First-principles data

Crystal & Case & Method & Remark & Energy above the phase-separated mixture of 0.5 rutile TiO2 and 0.5 rutile GeO2 [meV per formula unit] \\
\hline
a (001) superlattice of rutile TiO2 and GeO2 & 3 and 3 cation planes in turn, stress-free & HSE06 on r2SCAN+rVV10 geometries & not checked against measurements & 97.2 \\